Simulation summary

## CsBeAlTe₃ (C2/c)
HSE06 results
calculated least direct gap: 2.82 eV
calculated band gap with spin-orbit coupling: 2.54 eV

## Ba₅Cu₂Cr₂O₇Te₂ (I4/mmm)
HSE06 results
calculated band gap: 1.0 eV

## LaMn₂AuTe₂O₁₂ (C2/c)
r2SCAN+U results
density: 6.38 g/cm³
energy above competing phases: 23 meV/atom

## TiAl2 (I41/amd), interstitial H
r2SCAN results
binding energy of one added H atom: -0.26 eV
volume that one added H atom takes up: 1.6 Å³
change of the cell's net moment with one H atom added: 0.00 μB